hafnium titanate (HfTiO4) (space group P-4m2) was studied in AM05, where its calculated direct band gap equals 2.544 eV.

InAlO3 (space group R-3c) (constrained to the YAlO3 lattice) was studied in PBE, where its calculated direct band gap equals 1.963 eV.